Within DFT (PBEsol), the Hg<sub>3</sub>ZnSe<sub>4</sub>(100) surface [I-42m] (slab thickness = 12.0 Å) is found to have a theoretical direct band gap of 0.669 eV.